Computed values

[transition-state theory on optB88-vdW//r²SCAN+rVV10] non-crystalline SiO₂ with 4.1 surface OH groups per square nanometer, reaction O-[C4H12NSi]* + Ru(EtCp)(dmpd) → O-Ru(EtCp)* + [C4H12NSi]dmpd (Ru(EtCp)(dmpd) = (2,4-dimethylpentadienyl)(ethylcyclopentadienyl)ruthenium) at a full inhibitor layer of bis(dimethylamino)dimethylsilane (bound by SiMe2(NMe2)2 + H* → SiC4H12N* + C2H7N; 2.1 per nm²), 1.45 nm² cell, gas at 10 Pa (remark: not checked against measurements; from a constrained structure, not a true saddle; one patch of a glass that a learned potential made; the slab has a lower form; with estimated vibrations): lg(k/s⁻¹) for the reaction starting from the adsorbed state, 250 °C = -24.8
[transition-state theory on rev-vdW-DF2//r²SCAN+rVV10] β-Si3N4(0001) with 6.0 OH and 6.0 NH per nm², reaction N-H* + butanal → N-(butanal·H)*, 1.50 nm² cell, gas at 10 Pa (remark: this method missed its lab check on sticking probabilities; a lower path may exist; the slab has a lower form; with estimated vibrations): lg(k/s⁻¹) for the reaction starting from the adsorbed state, 250 °C = -11.2